Simulation summary

tetragonal AlHg2AgS4 in No. 121; HSE06; m_e* 0.16 m₀
rhombohedral MoTiC2 in No. 166, vanadium substituting for Mo, site fraction 1/7; PBEsol; DOS near E_F (about ±0.4 eV) 0.356 states/eV per atom
orthorhombic BiIn3Te4 in No. 59, Mg substituting for In (Mg_In) (site 2 of 2), site fraction 1/12; PBEsol; substitution energy E_sub -1.03 eV
(11-20) rhombohedral WNbTa2C3 surface in No. 160, film thickness 7.7 Å; optPBE-vdW; DOS near E_F (about ±0.2 eV) 0.682 states/eV per atom
(10-10) trigonal AlMn2O6 surface in No. 162, film thickness 4.1 Å; HSE06; max. atomic spin moment m_s 2.982 μB
orthorhombic SnZrSe4 in No. 36, sheet, 3-layer-thick film; MS-PBEl; E_vac − E_VBM 4.80 eV
AuNiBi2 in P-3m1, (10-10) surface, 7.5 Å film; PBEsol; DOS near E_F (about ±0.2 eV) 0.610 states/eV per atom
(11-20) rhombohedral Zn2CdS2Se surface in No. 160, film thickness 3.9 Å; HSE06; specific surface energy 0.23 J/m2
rhombohedral LaGe3 in No. 166, neutral La monovacancy (V_La) (site 2 of 2), supercell size: 48 atoms; r²SCAN; DOS near E_F (about ±0.4 eV) 0.427 states/eV per atom
(001) tetragonal CuMgP surface in No. 129, film thickness 6.1 Å; sX-LDA; electron affinity (EA) 3.07 eV
tetragonal Co5Fe11 in No. 123, neutral Fe monovacancy (V_Fe) (site 2 of 4), supercell size: 32 atoms; r²SCAN; DOS near E_F (about ±0.4 eV) 0.409 states/eV per atom; spin polarization P close to the Fermi level -36.67 %; cell spin magnetic moment 75.1 μB; max. atomic spin moment m_s 3.019 μB
Na2CdSnCl6 in R3, neutral Na vacancy (site 2 of 2), 40-atom cell, from the pure elements; LDA (remark: doubtful: it includes the strain energy of another functional's geometry); formation enthalpy 4.07 eV
(010) orthorhombic GaIn2Ba surface in No. 38, film thickness 5.0 Å; r²SCAN; mean NN distance 3.040 Å; vertical distance between the film's topmost and bottommost nuclei 3.453 Å; minimum distance between any two atoms 2.664 Å
cubic Cs2GeBr6 in No. 225; PBEsol; atomic volume 33.6 Å³ per atom
monoclinic RuOsP4 in No. 10, Mn substituting for Ru (Mn_Ru), site fraction 1/8; LDA (remark: doubtful: it includes the strain energy of another functional's geometry); substitution energy E_sub 0.78 eV
KO3I in P21/m; PBEsol (remark: doubtful); mean NN distance 2.020 Å; c-axis lattice parameter 7.189 Å; average distance from I to its 3 nearest neighbors 1.826 Å